{"formula": "ZrTi₂Al₅", "sg": "C2/m", "case": "Al_Ti⁰ center, 32-site supercell", "xc": "HSE06 hybrid DFT", "near-Fermi-level density of states (DOS, window half-width ≈ 0.4 eV) [states/eV per atom]": 0.333}